With PBE, we obtain for ordered Sn0.25Si0.75(10-10) (P-3m1) (slab thickness 7.0 Å, H-passivated) an ionization potential (IP) of 4.40 eV.
Calculations on C3Si(11-20) (R3m) (film thickness 4.3 Å) with PW91 yield an ionization potential (IP) of 4.57 eV.
With revPBE+D3(BJ), we obtain for ordered AlP0.5As0.5(11-20) (R3m) (film thickness 7.9 Å) an ionization potential (IP) of 5.46 eV.
With PBEsol, we obtain for a nanosheet of Mo3SeS5 (remark: doubtful) an ionization potential (IP) of 5.68 eV.
With HSE06@PBE, we obtain for Mg3H2Cl4(100) (I4/mmm) (film thickness 7.3 Å) an ionization potential (IP) of 8.27 eV.
With r2SCAN, we obtain for LiMgAs(110) (F-43m) (film thickness 8.8 Å) an ionization potential (IP) of 4.74 eV.
Calculations on a nanosheet of ordered MoS0.5Se1.5 (Pmn21) (2-layer stack) with r2SCAN+D3(BJ) (remark: doubtful) yield an ionization potential (IP) of 5.65 eV.
Calculations on a sheet of SnPtSe4 (C2/m) (1 layer) with LDA yield an ionization potential (IP) of 5.65 eV.